Computed values

AlAuLa (P-6m2)
functional: optB88-vdW
bulk elastic modulus: 71 GPa

Ga4Al2As3Sb3 (P3m1)
functional: SG4
bulk elastic modulus: 60 GPa

Cu2Ag (I4/mmm)
functional: EAM (force field)
bulk elastic modulus: 118 GPa

Ga2Al2NP3 (P3m1)
functional: GFN1-xTB (tight binding)
bulk elastic modulus: 73 GPa

Ag4Au4Pt (I4/mmm)
functional: PET-MAD-S 1.6 (machine-learned potential)
bulk elastic modulus: 118 GPa

MnNa2RbO4 (I-4)
functional: PET-OMat-S (machine-learned potential)
bulk elastic modulus: 39 GPa

Cu2Pt3Al2 (R3m)
functional: PET-OMat-S (machine-learned potential)
bulk elastic modulus: 164 GPa

Pd3ScB (Pm-3m), in the LaPd3B lattice
functional: HISS
bulk elastic modulus: 81 GPa

VNi (Pmma)
functional: SevenNet-0 (machine-learned potential)
bulk elastic modulus: 172 GPa

Re3Si (Fm-3m)
functional: DFT (r2SCAN)
bulk elastic modulus: 337 GPa

Au4TeSeS6 (P1)
functional: PET-OMat-S (machine-learned potential)
remark: doubtful: it relaxed to a cell whose proportions differ from the given one's by over 8%
bulk elastic modulus: 10 GPa

Zr2GeAs3 (P-4m2)
functional: DFT-PBEsol
bulk elastic modulus: 120 GPa

InSbSe2Te (P3m1)
functional: r2SCAN+D3(BJ)
bulk elastic modulus: 35 GPa

NiCoHfSi2 (Cccm)
functional: MACE-MPA-0 (machine-learned potential)
bulk elastic modulus: 172 GPa

C14H12F4Br2N2 (P21/c)
functional: PET-MAD-S 1.6+D3(BJ) (machine-learned potential)
bulk elastic modulus: 9 GPa

NiCo3Mn4 (P4/mmm)
functional: DFT (r2SCAN)
bulk elastic modulus: 193 GPa